First-principles data

With r2SCAN meta-GGA, we obtain for MgSr in Pm-3m a free-carrier plasma frequency of 4.7 eV, a ⟨v_F²⟩^(1/2) of 0.60 ×10⁶ m/s, a N(EF) for both spins of 0.88 per eV per atom, an electron–phonon coupling constant λ of 0.32, an electron–phonon transport coupling constant λtr of 0.36 and a phonon energy ħω where cumulative λtr(ω) reaches λtr/2 of 16 meV.
Calculations on Mg4In2N in I41/amd with r2SCAN meta-GGA yield an ωp (E ∥ a) of 4.5 eV and a ħω_p,c of 1.5 eV.